Task: estimate the PBEsol ΔSCF on r²SCAN+rVV10 geometries result for a surface W atom (bonded to 10 W, and to Cl of the adsorbate; level with the adsorbate-free surface's top heavy atom; one of 6 alike) beside reacted PCl3 (split into P (on W) and 3 × Cl (on W)) on pristine W(110) (adsorbate coverage of 0.88 per nm²) (remark: its lab check passed, but had no case like this; other products may be lower).
Answer: core-level W 4f7/2 binding energy (from the Fermi level, calibrated to one measured line) 31.28 eV and core-level W 4f7/2 binding-energy shift (relative to the substrate's own line) -0.11 eV